When initially bare TiN(100), after adsorbing 11.2 S per nm² (0.71 nm² cell) is calculated with r2SCAN+rVV10 (remark: a rebuilt layer, which a real surface needn't reach), the mean Bader charge before the modification (surface Ti bonded to 3 S of the added atoms) is 1.84 e, the mean Bader charge after the modification (surface Ti bonded to 3 S of the added atoms) is 1.92 e, the mean length of the intact back bonds to N before the modification (surface Ti bonded to 3 S of the added atoms) is 2.118 Å and the mean length of the intact back bonds to N after the modification (surface Ti bonded to 3 S of the added atoms) is 2.093 Å.
When an In atom (bonded to 6 O at 2.05 to 2.44 Å) in amorphous In-Ga-Zn oxide (In:Ga:Zn = 2:3:1) (defect-free, quenched sample 3) is calculated with HSE06 on r2SCAN geometries (remark: such values missed their lab check, which had only other elements; a learned potential made the glass), the quadrupole coupling C_Q of ¹¹⁵In is 326 MHz.
We ran HSE06-D3(BJ) on the band of the Si-O stretch of OH bonded to Si (mixed with the antisymmetric Si-N stretch of NH bonded to two Si; one mode per cell) at the reacting site after the step O-H* + HfCl4 → O-HfCl3* + HCl on β-Si3N4(0001) (OH: 6.0 nm⁻², NH: 6.0 nm⁻²) (1.5 nm² cell) (remark: such values missed their lab check in r2SCAN+rVV10; the product may have lower forms) and found that its harmonic wavenumber is 903 cm-1.
When the reaction Ti(N(CH3)2)3(Cp)* → Ti(N(CH3)2)2(Cp)* + N(CH3)2* on Si-terminated C54-TiSi2(111) precovered with 17.6 Ti per nm² (1.82 nm² cell) is calculated with rev-vdW-DF2 (remark: this method missed its lab check on clean surfaces' barriers; the surface itself rearranges; it binds differently on the clean surface), the energy of the transition state less that on the clean surface, both relative to the gas is -2.53 eV.